Calculated properties

| Formula | System | Theory | Remark | Result |
|---|---|---|---|---|
| otherwise H-terminated Si(111) | reaction GeCl4(g) → GeCl3* + Cl* (dissociative adsorption) at two neighbouring top atoms (bare Si and bare Si), surface cell area 1.15 nm² | r²SCAN+rVV10 | not checked against measurements | binding energy before reaction (negative if bound) -0.39 eV; overall reaction energy, from the separated reactants to the product -3.25 eV |
| β-trisilicon tetranitride | nitrogen antisite on the silicon site (N_Si), net spin moment: 0 μB for charge -3, 1 μB for charge -4, metastable defect configuration for charge -3 | DFT-HSE06 | a lower electronic state was found; one charge is never the lowest (negative U); the same atoms are lower as another defect; an unsure charge correction; such energies were too low in their lab check | E_abs for electron photoemission to the conduction band from q = -4 (vertical) 2.85 eV; Eem for hole capture at q = -4 (vertical, if radiative) 2.91 eV |